Computed values

r2SCAN + T-matrix and Boltzmann transport gives a Hf atom occupying a C lattice site in 4H-SiC in P6$_{3}$mc (4H polytype, hexagonal C site, charge state +2, Hf relaxed off-center, resembling a vacancy-interstitial pair, free-carrier scattering neglected, defect concentration 1×10²⁰ cm⁻³) (remark: this method missed its lab check on dopants that give free carriers; the defect's scattering is probably a little low) a mean phonon relaxation rate due to defect scattering at 2 THz of 5.0 ns⁻¹, a mean phonon relaxation rate due to defect scattering at 3 THz of 150 ns⁻¹, a mean phonon relaxation rate due to defect scattering at 4 THz of 400 ns⁻¹, a mean phonon relaxation rate due to defect scattering at 6 THz of 190 ns⁻¹, a mean phonon relaxation rate due to defect scattering at 8 THz of 250 ns⁻¹ and a mean phonon relaxation rate due to defect scattering at 12 THz of 230 ns⁻¹.